{"compound": "K3Zn2HF6", "space_group": "I4/mmm", "method": "r²SCAN + spin-orbit coupling", "VB spin splitting [meV]": 0.00, "spin-splitting coefficient α_VB [eV Å]": 0.00, "conduction-band spin splitting Δ_c [meV]": 0.00, "linear spin-splitting coefficient of the conduction band [eV Å]": 0.00}
{"compound": "GaRhS3", "space_group": "Pnma", "method": "r²SCAN + spin-orbit coupling", "VB spin splitting [meV]": 0.00, "spin-splitting coefficient α_VB [eV Å]": 0.00, "conduction-band spin splitting Δ_c [meV]": 0.00, "linear spin-splitting coefficient of the conduction band [eV Å]": 0.00}